{"compound": "Cd2SeTe", "space_group": "P-4m2", "system": "neutral Se-on-Te antisite, 32-atom cell, from the pure elements", "method": "GGA-PBEsol", "formation energy E_f [eV]": -0.38}
{"compound": "Ca₂Cu₄GaSi₃", "space_group": "P4̄m2", "system": "neutral Cu vacancy (V_Cu) (site 3 of 3), 30 atoms per supercell, pure elements as reference", "method": "HSE06", "remark": "doubtful: it includes the strain energy of another functional's geometry", "formation energy E_f [eV]": 0.86}
{"compound": "CdHg₅Te₆", "space_group": "P3m1", "system": "neutral Hg vacancy (V_Hg) (site 4 of 5), 36 atoms per supercell, pure elements as reference", "method": "PET-OMat-S (machine-learned potential)", "formation energy E_f [eV]": 1.41}
{"compound": "CuMn₄GaSe₈", "space_group": "I4̄m2", "system": "neutral Ga on the Mn site (Ga_Mn), 28 atoms per supercell, pure elements as reference", "method": "GGA-PBEsol", "formation energy E_f [eV]": -0.19}
{"compound": "PtCu₅Zn₆", "space_group": "Immm", "system": "neutral Cu on the Zn site (Cu_Zn) (next to 7 Cu, 1 Pt and 4 Zn), 36 atoms per supercell, pure elements as reference", "method": "GGA-PBEsol", "formation energy E_f [eV]": 0.17}
{"compound": "TaW₈", "space_group": "I4/mmm", "system": "neutral W vacancy (V_W) (next to 2 Ta and 6 W), tantalum-rich, 27 atoms/cell", "method": "GGA-PBEsol", "remark": "doubtful", "formation energy E_f [eV]": 3.80}
{"compound": "Fe₆CoSi", "space_group": "P4/mmm", "system": "neutral Si vacancy (V_Si), 32 atoms per supercell, pure elements as reference", "method": "r²SCAN+rVV10", "remark": "doubtful: it includes the strain energy of another functional's geometry", "formation energy E_f [eV]": 2.93}
{"compound": "LaRhSn₅", "space_group": "P4/mmm", "system": "neutral Rh on the La site (Rh_La), 28 atoms per supercell, pure elements as reference", "method": "GGA-PBEsol", "formation energy E_f [eV]": 2.67}
{"compound": "FePtPdCu", "space_group": "I4̄m2", "system": "neutral Cu on the Fe site (Cu_Fe), 32 atoms per supercell, pure elements as reference", "method": "GGA-PBEsol", "formation energy E_f [eV]": 0.18}
{"compound": "Nb₆Mo₅Rh", "space_group": "C2/m", "system": "neutral Mo vacancy (V_Mo) (site 3 of 3), 24 atoms per supercell, pure elements as reference", "method": "GGA-PBEsol", "formation energy E_f [eV]": 2.66}
{"compound": "La2Cr2C3", "space_group": "C2/m", "system": "neutral H interstitial, 28-atom cell, from the pure elements", "method": "HSE06", "remark": "doubtful: it includes the strain energy of another functional's geometry", "formation energy E_f [eV]": -0.44}
{"compound": "Ga4Al3P7", "space_group": "Imm2", "system": "neutral P-on-Al antisite (site 1 of 2), 28-atom cell, from the pure elements", "method": "r²SCAN+D3(BJ)-ATM", "formation energy E_f [eV]": 3.58}
{"compound": "SrLaAgS₂Te", "space_group": "Cmcm", "system": "neutral native S interstitial (Sᵢ), 36 atoms per supercell, pure elements as reference", "method": "GGA-PBEsol", "formation energy E_f [eV]": 0.25}
{"compound": "BiIr2O6", "space_group": "P-31m, #162", "system": "neutral Bi antisite on the Ir site, 27-atom host supercell, chemical potentials taken from the elemental phases", "method": "GGA-PBEsol", "remark": "not the ground state; doubtful", "formation energy E_f [eV]": -0.86}
{"compound": "YHfSb", "space_group": "P4/nmm", "system": "neutral Y on the Hf site (Y_Hf), 24 atoms per supercell, pure elements as reference", "method": "HSE06", "remark": "doubtful: it includes the strain energy of another functional's geometry", "formation energy E_f [eV]": 0.02}
{"compound": "In₄As₃Sb", "space_group": "Pmm2", "system": "neutral F at an interstitial site (Fᵢ), 32 atoms per supercell, pure elements as reference", "method": "SevenNet-l3i5 (machine-learned potential)", "formation energy E_f [eV]": -2.78}
{"compound": "BaMg₂AgIn", "space_group": "I4mm", "system": "neutral In vacancy (V_In), 45 atoms per supercell, pure elements as reference", "method": "LDA", "remark": "doubtful: it includes the strain energy of another functional's geometry", "formation energy E_f [eV]": 1.24}
{"compound": "W₂Ru₃Co₃", "space_group": "P6̄m2", "system": "neutral W on the Co site (W_Co), 24 atoms per supercell, pure elements as reference", "method": "GGA-PBEsol", "formation energy E_f [eV]": 0.85}
{"compound": "InGa5AsSb5", "space_group": "P2", "system": "neutral Ga vacancy (site 2 of 3), 24-atom cell, from the pure elements", "method": "GGA-PBEsol", "remark": "doubtful: the k-mesh, or the interpolation on it, may be too coarse", "formation energy E_f [eV]": 1.83}
{"compound": "Mg₂RhIn₃", "space_group": "Pmma", "system": "neutral Mg on the Rh site (Mg_Rh), 24 atoms per supercell, pure elements as reference", "method": "r²SCAN+D3(BJ)-ATM", "remark": "doubtful", "formation energy E_f [eV]": 2.23}
{"compound": "BaScB₂O₆", "space_group": "R3̄", "system": "neutral Sc on the Ba site (Sc_Ba), 40 atoms per supercell, pure elements as reference", "method": "GGA-PBEsol", "formation energy E_f [eV]": -0.10}
{"compound": "YPt₂Ge₂", "space_group": "P4/nmm", "system": "neutral C at an interstitial site (Cᵢ), 30 atoms per supercell, pure elements as reference", "method": "optB88-vdW", "remark": "doubtful: it includes the strain energy of another functional's geometry", "formation energy E_f [eV]": 2.67}
{"compound": "silver aluminium selenide", "space_group": "P4̄m2", "system": "neutral Ag on the Se site (Ag_Se), 32 atoms per supercell, pure elements as reference", "method": "MACE-MPA-0 (machine-learned potential)", "formation energy E_f [eV]": 2.87}
{"compound": "La2Pt4Ga3Si", "space_group": "P-4m2", "system": "neutral Si-on-Ga antisite (4-fold site), 30-atom cell, from the pure elements", "method": "SevenNet-0 (machine-learned potential)", "formation energy E_f [eV]": -0.33}